| Formula | System | Functional | Remark | Result |
|---|---|---|---|---|
| clean (110) facet of NiAl | ordered monolayer of C6H6O (R-OH → RO* + ½ H2, R = phenyl), surface density 3.46 molecules per nm², 2 in each cell | optB88-vdW on rev-vdW-DF2 geometries | this kind of calculation missed its lab check; such changes were mostly too negative; noisy by about 0.05 eV | work function change upon coating -1.13 eV |
| gas-phase abstraction Ru(acac)3 + OH → Ru(CH3C(O)CHC(CH2)O)(acac)2 + H2O | acac: acetylacetonate | ωB97X-D3(BJ) | - | q_Ru (Hirshfeld, product 1) 0.57 e; O–H internuclear separation for the new bond in the second-listed product 0.96 Å; Mayer bond order of the second product's new oxygen–hydrogen bond 1.00; q_Hirshfeld(O) in product 2 -0.33 e |
| SiO2/Si(001) stack (structure 3) | Si atom (bonded to 3 Si at 2.35 to 2.46 Å; 2.4 Å from the defect's centre; 2.5 Å into the Si from the interface) at a Si vacancy with added 2 H (charge 0; 3.4 Å into the Si from the interface) in a stack | HSE06 ΔSCF | atoms' shifts narrowly missed their lab check; one small model of the interface; the frozen core made Si's shifts 12% too large in test molecules | EB(Si 2p, with defect) − EB(Si 2p, same atom without defect) 0.15 eV |
| (0001) surface of β-Si3N4 bearing 6.0 NH2 and 6.0 NH per square nanometer | band of the bend of NH bonded to two Si (one mode per cell) at the reacting site after the step N-H* + N-HfCl3* → (N)2HfCl2* + HCl (earlier: HfCl4 binds at N-H and loses Cl as HCl), cell area 1.5 nm² | r2SCAN+rVV10 | such values missed their lab check in r2SCAN+rVV10; the product may have lower forms | vibrational frequency in the harmonic approximation 1192 cm-1; ν̃_harm with H replaced by ²H 1018 cm-1 |